DFT results

Calculations on an O atom (bonded to 1 In and 2 Ga; 3.46 Å from the defect) at an O vacancy holding one H (charge +1; as H on metal; the missing O was bonded to 2 Ga and 1 Zn; nearest metals Ga at 1.9 Å, Zn at 2.4 Å, Ga at 2.9 Å, Ga at 3.0 Å and In at 3.5 Å) in non-crystalline InGaZnO4 with HSE06 on r2SCAN geometries (remark: such values missed their lab check; a learned potential made the glass) yield a nuclear quadrupole coupling constant C_Q of ¹⁷O of 4.94 MHz.